Simulation summary

r²SCAN + T-matrix and Boltzmann transport predicts that Ru on Si's site in 4H-SiC [P63mc] (4H polytype, hexagonal (h) Si site, neutral, 1e20 defects/cm³, averaged over directions) (remark: this method missed its lab check) has a lattice thermal conductivity at 300 K with a boundary scattering length of 20 nm of 25.7 W/(m K), a lattice thermal conductivity at 300 K with a boundary scattering length of 100 nm of 55.2 W/(m K) and a lattice thermal conductivity at 300 K with a boundary scattering length of 1000 nm of 90.9 W/(m K).
r²SCAN + T-matrix and Boltzmann transport predicts that erbium incorporated on the gallium sublattice (ErGa) in ZnInGaO4 [R3m] (ordered model, neutral, 1e20 defects/cm³, averaged over directions) (remark: this method missed its lab check; the real, disordered material conducts heat much less well) has a lattice thermal conductivity at 300 K with a boundary scattering length of 20 nm of 4.99 W/(m K), a lattice thermal conductivity at 300 K with a boundary scattering length of 100 nm of 8.33 W/(m K) and a lattice thermal conductivity at 300 K with a boundary scattering length of 1000 nm of 13.9 W/(m K).
PBEsol (partly with r²SCAN force constants) + T-matrix and Boltzmann transport predicts that Br on C's site in C [Fd-3m] (charge +1, no free-carrier scattering, 1e20 defects/cm³) (remark: the same calculation in r2SCAN missed its lab check on dopants that give free carriers; from a small supercell, whose images affect the defect strongly; the force constants are rough) has a lattice thermal conductivity at 300 K with a boundary scattering length of 20 nm of 60.7 W/(m K), a lattice thermal conductivity at 300 K with a boundary scattering length of 100 nm of 148 W/(m K) and a lattice thermal conductivity at 300 K with a boundary scattering length of 1000 nm of 247 W/(m K).
PBEsol (partly with r²SCAN force constants) + T-matrix and Boltzmann transport predicts that antimony incorporated on the indium sublattice (SbIn) in bixbyite In2O3 (S6-symmetric In site, charge +2, no free-carrier scattering, 1e20 defects/cm³) (remark: the same calculation in r2SCAN missed its lab check on dopants that give free carriers) has a lattice thermal conductivity at 300 K with defect scattering from the mass difference only of 12.8 W/(m K).